{"formula": "VSn3S8", "case": "freestanding sheet", "xc": "PBEsol", "remark": "doubtful", "work function [eV]": 6.07}
{"formula": "tetragonal W7Nb", "sg": "P-4m2", "xc": "LAK", "volume [Å³/atom]": 16.7}